{"formula": "Ir(111), with a quarter layer of O in fcc hollows (2×2)", "case": "surface Ir atom (bonded to 9 Ir, and to C and Cr of the adsorbate; 1.2 Å below the adsorbate-free surface's top heavy atom) beside reacted Cr(CO)6 (split into C4CrO4 (on Ir), CO2 (with O from the slab, with no bond to the surface) and CO (on Ir)), coverage 0.98 per nm²", "xc": "r²SCAN ΔSCF on r²SCAN+rVV10 geometries", "remark": "its lab check passed, but had no case like this; other products may be lower", "binding energy of the Ir 4f7/2 photoemission line (zero at the Fermi level, calibrated using one measured line) [eV]": 60.75, "XPS chemical shift of Ir 4f7/2 from the substrate component [eV]": -0.06, "initial-state contribution to the Ir 4f7/2 core-level shift relative to the substrate peak [eV]": -0.19, "Ir 4f7/2 core-level shift from the substrate line (final-state part only) [eV]": 0.13}